Relaxed structures from a DFT study of Ta at the coincidence interface of Rh(111) with N-terminated TiN(111)

They can include metastable forms and reference structures, such as a clean host or a free molecule. Learned potentials proposed many of the starting structures, and made any amorphous part.

A periodic cell (N52Rh95TaTi39), relaxed in r2SCAN with the first 42 atoms held:
187
Lattice="10.7495 0 0 -5.3747 9.3093 0 -5.3747 3.1031 21.6533" pbc="T T T"
Ti 5.374 3.112 17.783
Ti -2.484 3.81 17.783
Ti 0.38 4.551 17.793
Ti 3.301 5.223 17.793
Ti -4.519 5.936 17.786
Ti -1.626 6.723 17.834
Ti 1.259 7.416 17.793
Ti -6.606 8.067 17.834
Ti -0.823 9.596 17.786
Ti -8.7 10.267 17.783
Ti -5.842 10.967 17.786
Ti -2.952 11.709 17.834
Ti -3.728 8.833 17.927
N 0.761 2.892 18.72
N 3.7 3.566 18.724
N -1.254 5.034 18.724
N 1.647 5.73 18.673
N -6.202 6.382 18.72
N -0.368 7.916 18.72
N 2.494 8.59 18.724
N -3.282 7.118 18.843
N -5.437 9.304 18.843
N -2.466 10.077 18.843
N -4.146 4.289 18.853
N 0.416 10.743 18.853
N -7.455 11.467 18.853
Rh -2.357 3.338 20.601
Rh 0.396 3.372 20.629
Rh 3.08 3.438 20.626
Rh -5.03 3.458 20.601
Rh -1.055 5.634 20.626
Rh -6.436 5.826 20.629
Rh -3.788 5.757 20.551
Rh -2.447 7.959 20.623
Rh 0.23 7.992 20.629
Rh -7.835 8.117 20.626
Rh -5.126 8.16 20.623
Rh -1.035 10.319 20.551
Rh -9.172 10.393 20.601
Rh -6.362 10.422 20.551
Rh -3.612 10.38 20.623
Rh 1.647 5.73 20.652
Rh 0.316 1.849 1.136
Rh 3.002 1.815 1.136
Rh 4.348 4.129 1.15
Rh 1.641 4.152 1.146
Rh -2.37 6.522 1.137
Rh 0.334 6.537 1.134
Rh 3.049 6.472 1.131
Rh 5.706 6.479 1.136
Rh -1.001 8.832 1.137
Rh 4.39 8.821 1.134
Rh 5.713 1.834 1.157
Rh 8.394 1.848 1.158
Rh -1.033 4.2 1.155
Rh 7.042 4.166 1.157
Rh -3.701 8.824 1.157
Rh 1.712 8.83 1.154
Rh -0.992 1.051 3.329
Rh 1.695 1.056 3.326
Rh 4.38 1.056 3.332
Rh -2.331 3.39 3.339
Rh 0.356 3.387 3.329
Rh 3.041 3.382 3.336
Rh 5.729 3.385 3.339
Rh -3.674 5.718 3.333
Rh -0.987 5.722 3.34
Rh 1.699 5.716 3.331
Rh 4.383 5.714 3.323
Rh -5.021 8.039 3.325
Rh -2.335 8.043 3.328
Rh 0.351 8.04 3.328
Rh 3.043 8.033 3.333
Rh 7.072 1.053 3.35
Rh -0.967 2.602 5.503
Rh 1.717 2.6 5.523
Rh 4.403 2.603 5.517
Rh 7.093 2.597 5.546
Rh -2.316 4.927 5.536
Rh 0.372 4.931 5.522
Rh 3.069 4.924 5.52
Rh 5.755 4.925 5.524
Rh -3.655 7.258 5.533
Rh -0.97 7.267 5.535
Rh 1.713 7.255 5.508
Rh 4.403 7.255 5.525
Rh -5 9.584 5.528
Rh -2.31 9.591 5.539
Rh 0.375 9.595 5.539
Rh 3.056 9.586 5.539
Rh -2.292 1.771 7.746
Rh 0.419 1.802 7.705
Rh 3.114 1.84 7.734
Rh -0.927 4.114 7.704
Rh 1.748 4.148 7.701
Rh -3.598 4.164 7.725
Rh 4.45 4.167 7.707
Rh -4.973 6.487 7.72
Rh -2.284 6.468 7.727
Rh 0.385 6.476 7.707
Rh 3.063 6.476 7.702
Rh -6.331 8.776 7.689
Rh -3.634 8.808 7.705
Rh -0.975 8.817 7.733
Rh 1.694 8.821 7.749
Rh 5.796 1.832 7.788
Rh 3.015 7.995 9.838
Rh -2.193 3.255 9.855
Rh 0.475 3.306 9.874
Rh 3.169 3.421 9.875
Rh 5.895 3.45 9.906
Rh -0.937 5.606 9.895
Rh 1.728 5.689 9.857
Rh 4.439 5.757 9.9
Rh -4.979 8.04 9.901
Rh -2.319 7.985 9.909
Rh 0.288 8.011 9.889
Rh -6.252 10.256 9.88
Rh -3.518 10.346 9.92
Rh -3.588 5.681 9.951
Rh -0.843 10.447 9.965
Ta 1.838 10.292 10.279
N -3.345 7.181 11.647
N -2.228 2.152 11.654
N -4.215 4.346 11.708
N 2.419 8.694 11.697
N -5.418 9.315 11.66
N -2.538 10.028 11.709
N 0.361 10.7 11.701
N 0.739 2.887 11.802
N 3.633 3.556 11.811
N -1.3 5.063 11.785
N 1.623 5.761 11.831
N 4.502 6.46 11.777
N -0.447 7.896 11.788
Ti 4.069 1.876 12.742
Ti -0.936 3.371 12.669
Ti 1.992 4.068 12.709
Ti 4.867 4.779 12.689
Ti -2.981 5.53 12.736
Ti -0.051 6.226 12.714
Ti 2.862 6.984 12.703
Ti -5.006 7.668 12.736
Ti -2.127 8.348 12.734
Ti -7.019 9.82 12.728
Ti -4.177 10.52 12.72
Ti 6.932 2.7 12.776
Ti 0.761 9.044 12.8
N 5.32 3.12 14.049
N -2.53 3.831 14.033
N -6.654 8.142 14.041
N 2.024 10.285 14.045
N -5.833 10.988 14.045
N 2.432 2.389 14.064
N 0.363 4.54 14.066
N 3.265 5.278 14.066
N -4.586 5.994 14.054
N -1.701 6.699 14.065
N 1.205 7.412 14.076
N -3.761 8.842 14.058
N -0.878 9.56 14.068
Ti -1.308 5.021 15.249
Ti 1.62 5.753 15.246
Ti -7.493 11.47 15.247
Ti 0.772 2.858 15.253
Ti 3.702 3.568 15.255
Ti -4.176 4.306 15.254
Ti -6.217 6.456 15.253
Ti -3.338 7.186 15.292
Ti -0.455 7.901 15.271
Ti 2.467 8.637 15.259
Ti -5.401 9.307 15.276
Ti -2.526 10.024 15.284
Ti 0.393 10.757 15.267
N 2.033 4.063 16.425
N -0.029 6.213 16.433
N 2.873 6.929 16.43
N -3.747 2.636 16.472
N -0.859 3.345 16.452
N 4.937 4.782 16.456
N -2.922 5.493 16.47
N -4.979 7.652 16.495
N -2.104 8.364 16.502
N 0.803 9.086 16.46
N -7.054 9.803 16.47
N -4.16 10.503 16.492
N -1.265 11.229 16.471

A periodic cell (N52Rh95TaTi39), relaxed in r2SCAN with the first 42 atoms held:
187
Lattice="10.7495 0 0 -5.3747 9.3093 0 -5.3747 3.1031 21.6533" pbc="T T T"
Ti 5.374 3.112 17.783
Ti -2.484 3.81 17.783
Ti 0.38 4.551 17.793
Ti 3.301 5.223 17.793
Ti -4.519 5.936 17.786
Ti -1.626 6.723 17.834
Ti 1.259 7.416 17.793
Ti -6.606 8.067 17.834
Ti -0.823 9.596 17.786
Ti -8.7 10.267 17.783
Ti -5.842 10.967 17.786
Ti -2.952 11.709 17.834
Ti -3.728 8.833 17.927
N 0.761 2.892 18.72
N 3.7 3.566 18.724
N -1.254 5.034 18.724
N 1.647 5.73 18.673
N -6.202 6.382 18.72
N -0.368 7.916 18.72
N 2.494 8.59 18.724
N -3.282 7.118 18.843
N -5.437 9.304 18.843
N -2.466 10.077 18.843
N -4.146 4.289 18.853
N 0.416 10.743 18.853
N -7.455 11.467 18.853
Rh -2.357 3.338 20.601
Rh 0.396 3.372 20.629
Rh 3.08 3.438 20.626
Rh -5.03 3.458 20.601
Rh -1.055 5.634 20.626
Rh -6.436 5.826 20.629
Rh -3.788 5.757 20.551
Rh -2.447 7.959 20.623
Rh 0.23 7.992 20.629
Rh -7.835 8.117 20.626
Rh -5.126 8.16 20.623
Rh -1.035 10.319 20.551
Rh -9.172 10.393 20.601
Rh -6.362 10.422 20.551
Rh -3.612 10.38 20.623
Rh 1.647 5.73 20.652
Rh 0.295 1.837 1.137
Rh 2.983 1.803 1.137
Rh 1.618 4.138 1.132
Rh -2.391 6.51 1.136
Rh 0.314 6.524 1.131
Rh 3.031 6.457 1.131
Rh 5.686 6.467 1.137
Rh -1.021 8.82 1.135
Rh 4.371 8.808 1.135
Rh 5.692 1.821 1.166
Rh 8.373 1.835 1.159
Rh 4.329 4.115 1.154
Rh -1.057 4.187 1.154
Rh 7.023 4.153 1.159
Rh -3.722 8.812 1.159
Rh 1.693 8.815 1.152
Rh -1.022 1.029 3.329
Rh 1.656 1.034 3.328
Rh 4.343 1.033 3.334
Rh 7.041 1.028 3.343
Rh -2.362 3.366 3.344
Rh 0.321 3.365 3.328
Rh 2.995 3.363 3.339
Rh 5.688 3.364 3.346
Rh -3.708 5.696 3.33
Rh -1.022 5.697 3.339
Rh 1.66 5.69 3.327
Rh 4.344 5.691 3.321
Rh -5.056 8.016 3.332
Rh -2.371 8.018 3.323
Rh 0.318 8.012 3.322
Rh 3.009 8.008 3.335
Rh -1.026 2.556 5.529
Rh 1.661 2.56 5.529
Rh 4.355 2.562 5.537
Rh 7.042 2.563 5.538
Rh -2.369 4.893 5.533
Rh 0.319 4.894 5.521
Rh 3.016 4.893 5.518
Rh 5.703 4.883 5.503
Rh -3.708 7.226 5.536
Rh -1.025 7.237 5.525
Rh 1.666 7.235 5.52
Rh 4.361 7.225 5.53
Rh -5.052 9.541 5.543
Rh -2.36 9.558 5.518
Rh 0.32 9.559 5.524
Rh 3.004 9.556 5.52
Rh 0.345 1.75 7.721
Rh 8.414 1.719 7.75
Rh 3.009 1.792 7.725
Rh 5.68 1.795 7.736
Rh -0.999 4.072 7.715
Rh 1.677 4.109 7.707
Rh 4.374 4.141 7.706
Rh 7.091 4.102 7.721
Rh -2.355 6.418 7.707
Rh 0.319 6.435 7.704
Rh 3.004 6.439 7.691
Rh 5.716 6.44 7.712
Rh -3.728 8.738 7.744
Rh -1.06 8.764 7.729
Rh 1.641 8.753 7.707
Rh 4.374 8.726 7.752
Rh 4.364 5.717 9.843
Rh -2.277 3.185 9.928
Rh 0.402 3.27 9.885
Rh 3.08 3.386 9.892
Rh 5.776 3.386 9.877
Rh -3.64 5.585 9.933
Rh -1.002 5.563 9.876
Rh 1.663 5.659 9.859
Rh -2.398 7.925 9.876
Rh 0.244 7.956 9.899
Rh 2.933 7.999 9.898
Rh -6.333 10.186 9.939
Rh -3.628 10.287 9.923
Rh 1.587 10.289 9.884
Rh -1.015 10.385 9.96
Ta -5.024 7.895 10.181
N -3.437 7.258 11.616
N -2.055 2.207 11.732
N -4.183 4.392 11.657
N 4.623 6.563 11.716
N -5.401 9.311 11.701
N -2.525 10.055 11.689
N 0.374 10.729 11.671
N 0.783 2.893 11.809
N 3.661 3.588 11.795
N -1.278 5.112 11.798
N 1.651 5.763 11.835
N -0.429 7.919 11.786
N 2.528 8.61 11.777
Ti 6.989 2.682 12.608
Ti 4.103 1.898 12.72
Ti -0.867 3.434 12.691
Ti 2.03 4.077 12.719
Ti 4.909 4.806 12.664
Ti -2.951 5.558 12.739
Ti -0.012 6.265 12.717
Ti 2.91 6.959 12.709
Ti -2.091 8.381 12.733
Ti 0.853 9.094 12.679
Ti -7.024 9.867 12.743
Ti -4.146 10.546 12.753
Ti -4.98 7.678 12.945
N 5.365 3.134 14.009
N -2.51 3.853 14.021
N -0.852 9.578 14.043
N 2.044 10.299 14.02
N 2.464 2.405 14.064
N 0.393 4.563 14.08
N 3.306 5.285 14.06
N -4.562 5.995 14.068
N -1.687 6.724 14.053
N 1.23 7.431 14.068
N -6.631 8.148 14.091
N -3.73 8.868 14.09
N -5.802 10.999 14.064
Ti -2.101 2.196 15.236
Ti 3.713 3.574 15.249
Ti -4.165 4.326 15.222
Ti 0.414 10.765 15.226
Ti 0.792 2.88 15.266
Ti -1.281 5.053 15.255
Ti 1.641 5.753 15.251
Ti -6.204 6.448 15.28
Ti -3.307 7.202 15.313
Ti -0.429 7.921 15.251
Ti 2.497 8.629 15.251
Ti -5.382 9.328 15.318
Ti -2.515 10.036 15.284
N 2.052 4.071 16.431
N -0.012 6.228 16.431
N 2.882 6.937 16.438
N 0.813 9.102 16.447
N -3.737 2.641 16.455
N -0.853 3.358 16.452
N 4.955 4.774 16.457
N -2.908 5.497 16.47
N -4.965 7.66 16.51
N -2.08 8.375 16.503
N -7.052 9.818 16.47
N -4.146 10.515 16.504
N -1.241 11.235 16.461

A periodic cell (N52Rh95TaTi39), relaxed in r2SCAN with the first 42 atoms held:
187
Lattice="10.7495 0 0 -5.3747 9.3093 0 -5.3747 3.1031 21.6533" pbc="T T T"
Ti 5.374 3.112 17.783
Ti -2.484 3.81 17.783
Ti 0.38 4.551 17.793
Ti 3.301 5.223 17.793
Ti -4.519 5.936 17.786
Ti -1.626 6.723 17.834
Ti 1.259 7.416 17.793
Ti -6.606 8.067 17.834
Ti -0.823 9.596 17.786
Ti -8.7 10.267 17.783
Ti -5.842 10.967 17.786
Ti -2.952 11.709 17.834
Ti -3.728 8.833 17.927
N 0.761 2.892 18.72
N 3.7 3.566 18.724
N -1.254 5.034 18.724
N 1.647 5.73 18.673
N -6.202 6.382 18.72
N -0.368 7.916 18.72
N 2.494 8.59 18.724
N -3.282 7.118 18.843
N -5.437 9.304 18.843
N -2.466 10.077 18.843
N -4.146 4.289 18.853
N 0.416 10.743 18.853
N -7.455 11.467 18.853
Rh -2.357 3.338 20.601
Rh 0.396 3.372 20.629
Rh 3.08 3.438 20.626
Rh -5.03 3.458 20.601
Rh -1.055 5.634 20.626
Rh -6.436 5.826 20.629
Rh -3.788 5.757 20.551
Rh -2.447 7.959 20.623
Rh 0.23 7.992 20.629
Rh -7.835 8.117 20.626
Rh -5.126 8.16 20.623
Rh -1.035 10.319 20.551
Rh -9.172 10.393 20.601
Rh -6.362 10.422 20.551
Rh -3.612 10.38 20.623
Rh 1.647 5.73 20.652
Rh 2.975 1.822 1.136
Rh 0.288 1.855 1.136
Rh 1.61 4.157 1.13
Rh -2.398 6.527 1.135
Rh 0.306 6.543 1.128
Rh 3.024 6.478 1.131
Rh 5.679 6.485 1.137
Rh -1.027 8.839 1.137
Rh 4.364 8.827 1.136
Rh 5.684 1.842 1.157
Rh 8.368 1.854 1.158
Rh 4.319 4.137 1.151
Rh -1.064 4.205 1.162
Rh 7.015 4.171 1.155
Rh -3.729 8.83 1.157
Rh 1.687 8.835 1.153
Rh -1.039 1.062 3.335
Rh 1.647 1.066 3.324
Rh 4.329 1.07 3.338
Rh 7.021 1.062 3.339
Rh -2.381 3.398 3.342
Rh 0.309 3.398 3.323
Rh 2.985 3.399 3.334
Rh 5.672 3.4 3.334
Rh -3.722 5.731 3.332
Rh -1.035 5.729 3.333
Rh 1.649 5.726 3.324
Rh 4.332 5.728 3.325
Rh 0.306 8.047 3.321
Rh 2.996 8.044 3.34
Rh -5.069 8.05 3.327
Rh -2.384 8.055 3.324
Rh -1.041 2.613 5.526
Rh 1.631 2.619 5.504
Rh 4.334 2.615 5.531
Rh 7.033 2.626 5.508
Rh -2.383 4.946 5.533
Rh 0.302 4.939 5.521
Rh 2.996 4.94 5.519
Rh 5.688 4.944 5.518
Rh -3.72 7.276 5.536
Rh -1.038 7.264 5.502
Rh 1.645 7.278 5.52
Rh 4.342 7.272 5.531
Rh -5.067 9.602 5.537
Rh -2.382 9.603 5.539
Rh 0.297 9.607 5.525
Rh 2.99 9.607 5.538
Rh 0.327 1.815 7.731
Rh 8.363 1.799 7.734
Rh 3.013 1.852 7.746
Rh 5.648 1.866 7.72
Rh -1.012 4.136 7.713
Rh -3.684 4.184 7.718
Rh 1.661 4.161 7.705
Rh 4.352 4.206 7.697
Rh -2.362 6.485 7.72
Rh 0.301 6.492 7.699
Rh 2.983 6.498 7.709
Rh 5.703 6.519 7.73
Rh -3.726 8.821 7.698
Rh 1.613 8.818 7.7
Rh 4.322 8.818 7.728
Rh -1.065 8.849 7.753
Rh 5.724 3.475 9.837
Rh -2.341 3.283 9.894
Rh 0.379 3.336 9.891
Rh 3.096 3.443 9.876
Rh -1.021 5.628 9.884
Rh 1.652 5.711 9.87
Rh 4.356 5.803 9.894
Rh -2.433 7.988 9.89
Rh 0.22 8 9.883
Rh -5.102 8.104 9.912
Rh 2.902 8.077 9.888
Rh -3.668 10.368 9.905
Rh 1.517 10.384 9.874
Rh -3.67 5.662 9.995
Rh -6.466 10.336 9.978
Ta -1.081 10.329 10.091
N -2.032 2.159 11.673
N -4.176 4.339 11.674
N -3.306 7.185 11.674
N -5.365 9.315 11.659
N -2.461 10.087 11.682
N 0.314 10.717 11.672
N 0.801 2.868 11.795
N 3.672 3.529 11.813
N -1.252 5.084 11.796
N 1.645 5.74 11.841
N 4.545 6.436 11.788
N -0.409 7.912 11.799
N 2.521 8.581 11.794
Ti 7.016 2.638 12.604
Ti -0.853 3.396 12.681
Ti 2.035 4.053 12.71
Ti 4.917 4.75 12.679
Ti -2.934 5.528 12.736
Ti -0.008 6.241 12.733
Ti 2.911 6.922 12.726
Ti -4.97 7.661 12.731
Ti -2.077 8.34 12.742
Ti 0.867 9.067 12.695
Ti -6.993 9.81 12.73
Ti -4.127 10.511 12.747
Ti 4.107 1.916 12.896
N 5.378 3.113 14.037
N -2.496 3.821 14.013
N 2.053 10.282 14.015
N 2.46 2.387 14.086
N 0.401 4.544 14.082
N 3.301 5.256 14.084
N -4.551 5.983 14.052
N -1.674 6.7 14.065
N 1.233 7.415 14.079
N -6.609 8.127 14.062
N -3.726 8.842 14.058
N -0.842 9.547 14.077
N -5.796 10.979 14.052
Ti -4.157 4.28 15.227
Ti -7.457 11.474 15.231
Ti 0.809 2.855 15.256
Ti 3.716 3.571 15.278
Ti -1.281 5.027 15.256
Ti 1.644 5.74 15.257
Ti -6.183 6.444 15.259
Ti -3.312 7.18 15.288
Ti -0.427 7.919 15.263
Ti 2.497 8.618 15.257
Ti -5.373 9.3 15.288
Ti -2.508 10.021 15.309
Ti 0.43 10.747 15.253
N -0.849 3.344 16.449
N 2.052 4.063 16.439
N -0.012 6.212 16.432
N 2.892 6.928 16.433
N -3.724 2.631 16.464
N 4.964 4.775 16.458
N -2.906 5.486 16.465
N -4.963 7.647 16.499
N -2.085 8.359 16.505
N 0.826 9.084 16.458
N -7.039 9.801 16.464
N -4.146 10.497 16.503
N -1.24 11.223 16.474

A periodic cell (N52Rh95TaTi39), relaxed in r2SCAN with the first 42 atoms held:
187
Lattice="10.7495 0 0 -5.3747 9.3093 0 -5.3747 3.1031 21.6533" pbc="T T T"
Ti 5.374 3.112 17.783
Ti -2.484 3.81 17.783
Ti 0.38 4.551 17.793
Ti 3.301 5.223 17.793
Ti -4.519 5.936 17.786
Ti -1.626 6.723 17.834
Ti 1.259 7.416 17.793
Ti -6.606 8.067 17.834
Ti -0.823 9.596 17.786
Ti -8.7 10.267 17.783
Ti -5.842 10.967 17.786
Ti -2.952 11.709 17.834
Ti -3.728 8.833 17.927
N 0.761 2.892 18.72
N 3.7 3.566 18.724
N -1.254 5.034 18.724
N 1.647 5.73 18.673
N -6.202 6.382 18.72
N -0.368 7.916 18.72
N 2.494 8.59 18.724
N -3.282 7.118 18.843
N -5.437 9.304 18.843
N -2.466 10.077 18.843
N -4.146 4.289 18.853
N 0.416 10.743 18.853
N -7.455 11.467 18.853
Rh -2.357 3.338 20.601
Rh 0.396 3.372 20.629
Rh 3.08 3.438 20.626
Rh -5.03 3.458 20.601
Rh -1.055 5.634 20.626
Rh -6.436 5.826 20.629
Rh -3.788 5.757 20.551
Rh -2.447 7.959 20.623
Rh 0.23 7.992 20.629
Rh -7.835 8.117 20.626
Rh -5.126 8.16 20.623
Rh -1.035 10.319 20.551
Rh -9.172 10.393 20.601
Rh -6.362 10.422 20.551
Rh -3.612 10.38 20.623
Rh 1.647 5.73 20.652
Rh 2.97 1.827 1.134
Rh 0.289 1.86 1.135
Rh 1.608 4.163 1.133
Rh -2.398 6.534 1.133
Rh 0.306 6.547 1.132
Rh 3.022 6.481 1.132
Rh 5.676 6.49 1.134
Rh -1.029 8.841 1.135
Rh 4.363 8.829 1.133
Rh 5.684 1.847 1.157
Rh 8.365 1.859 1.157
Rh 4.315 4.142 1.156
Rh -1.063 4.212 1.156
Rh 7.014 4.174 1.157
Rh -3.729 8.834 1.164
Rh 1.685 8.836 1.156
Rh -1.05 1.077 3.309
Rh 1.643 1.073 3.332
Rh 4.338 1.083 3.308
Rh 7.022 1.071 3.342
Rh -2.381 3.409 3.342
Rh 0.305 3.403 3.33
Rh 2.982 3.401 3.344
Rh 5.671 3.405 3.342
Rh -3.726 5.724 3.308
Rh -1.041 5.739 3.343
Rh 1.646 5.732 3.332
Rh 4.333 5.735 3.33
Rh -5.069 8.059 3.332
Rh -2.387 8.062 3.332
Rh 0.299 8.055 3.329
Rh 2.995 8.053 3.343
Rh -1.047 2.617 5.523
Rh 1.639 2.617 5.533
Rh 4.335 2.622 5.535
Rh 7.019 2.628 5.54
Rh 2.997 4.95 5.526
Rh -2.393 4.954 5.535
Rh 0.292 4.95 5.526
Rh 5.687 4.957 5.524
Rh -3.729 7.288 5.543
Rh -1.049 7.293 5.532
Rh 1.646 7.293 5.526
Rh 4.344 7.283 5.533
Rh -5.07 9.606 5.543
Rh -2.392 9.608 5.543
Rh 0.295 9.619 5.524
Rh 2.991 9.617 5.535
Rh 0.317 1.825 7.731
Rh 8.363 1.81 7.731
Rh 2.983 1.865 7.73
Rh 5.638 1.875 7.73
Rh -3.693 4.202 7.73
Rh -1.02 4.158 7.712
Rh 1.649 4.181 7.706
Rh 4.341 4.213 7.711
Rh -2.373 6.506 7.731
Rh 0.299 6.505 7.706
Rh 2.986 6.512 7.706
Rh 5.694 6.536 7.732
Rh -1.075 8.834 7.73
Rh 1.614 8.828 7.712
Rh 4.325 8.826 7.73
Ta -3.73 8.835 7.806
Rh -2.332 3.306 9.885
Rh 0.372 3.356 9.895
Rh 3.058 3.476 9.892
Rh 5.733 3.502 9.884
Rh -1.014 5.636 9.894
Rh 1.645 5.731 9.861
Rh 4.339 5.819 9.896
Rh -2.4 8.001 9.943
Rh 0.223 8.021 9.896
Rh -5.119 8.103 9.942
Rh 2.891 8.083 9.894
Rh -3.671 10.404 9.943
Rh 1.53 10.39 9.888
Rh -3.668 5.699 9.97
Rh -6.477 10.351 9.967
Rh -1.046 10.455 9.964
N -2.019 2.157 11.677
N -4.176 4.343 11.677
N -3.321 7.176 11.679
N -5.368 9.31 11.68
N -2.496 10.016 11.679
N 0.385 10.693 11.679
N 0.798 2.864 11.8
N 3.663 3.543 11.802
N -1.256 5.079 11.803
N 1.647 5.731 11.846
N 4.551 6.43 11.8
N -0.411 7.899 11.8
N 2.533 8.571 11.803
Ti 7.022 2.628 12.594
Ti 4.116 1.864 12.732
Ti -0.849 3.394 12.688
Ti 2.033 4.043 12.726
Ti 4.919 4.739 12.687
Ti -2.937 5.524 12.735
Ti -0.009 6.241 12.727
Ti 2.913 6.91 12.727
Ti 0.868 9.062 12.688
Ti -6.991 9.804 12.734
Ti -4.969 7.649 12.758
Ti -2.083 8.352 12.759
Ti -4.136 10.5 12.758
N 5.375 3.102 14.022
N -2.496 3.816 14.022
N 2.06 10.275 14.023
N 2.471 2.377 14.07
N 0.402 4.536 14.086
N 3.303 5.249 14.086
N -4.549 5.976 14.059
N -1.67 6.693 14.07
N 1.235 7.405 14.086
N -6.611 8.121 14.071
N -3.728 8.833 14.071
N -0.843 9.551 14.059
N -5.792 10.973 14.06
Ti -4.147 4.282 15.232
Ti 0.423 10.746 15.232
Ti -7.461 11.473 15.232
Ti 0.798 2.85 15.267
Ti 3.718 3.553 15.258
Ti -1.274 5.026 15.259
Ti 1.646 5.73 15.26
Ti -6.185 6.434 15.266
Ti -3.31 7.179 15.294
Ti -0.423 7.906 15.266
Ti 2.496 8.613 15.258
Ti -5.37 9.298 15.294
Ti -2.504 10.024 15.294
N 2.058 4.055 16.435
N -0.01 6.211 16.435
N 2.892 6.925 16.435
N -3.728 2.627 16.459
N -0.848 3.34 16.454
N 4.963 4.766 16.454
N -2.907 5.483 16.467
N -4.961 7.643 16.502
N -2.081 8.36 16.502
N 0.823 9.085 16.454
N -7.042 9.797 16.466
N -4.143 10.496 16.502
N -1.238 11.22 16.467
